Calculated properties

the gas-phase dissociative electron attachment e⁻ + NbF2Cl → NbFCl + F⁻ by CCSD(T)//ωB97X-D3(BJ) (remark: not checked against measurements) => thermochemical threshold at 0 K 2.52 eV
vitreous SiO₂, one Cl2 molecule, at one cell's bottleneck, in a ring of 9 Si and 9 O atoms, centred 2.13 Å from the nearest atom of the undisturbed glass, closest contact Cl to O 2.70 Å by PBE0-D3(BJ) on r2SCAN+rVV10 geometries (remark: not checked against measurements; a learned potential made the glass) => permeation barrier (highest point on the lowest-barrier path through the glass, relative to the free gas) 1.41 eV, diffusion energy barrier ΔE_diff (top of the easiest pathway through the glass, with the lowest-energy site as zero) 2.00 eV